First-principles data

With LDA, we obtain for a (101)-oriented SrCo2As2 surface (I4/mmm, no. 139) (7.4 Å thick) a mean density of states in a window of roughly ±0.2 eV centred on E_F of 0.571 states/eV per atom and a largest atomic spin magnetic moment of 0.001 μ_B. With GGA-PBEsol, we obtain for a (11-20)-oriented O3-KCrS2 surface (7.2 Å thick) a surface energy σ of 0.6 J/m².